Within DFT (PBEsol), CaO4Y2 (space group Cmcm, no. 63) (remark: without LO-TO splitting) is found to have a highest-frequency Γ mode without LO–TO splitting of 592 cm-1.